Simulation summary

## LaRh₂P₂(100) surface [I4/mmm], 6.2 Å slab
r2SCAN+SOC results
remark: doubtful: it includes the strain energy of another functional's geometry
surface formation energy: 1.50 J/m²

## CeRu₄Sn₆(001) surface [I4̄2m], 14.6 Å slab
HSE06 results
surface formation energy: 1.56 J/m²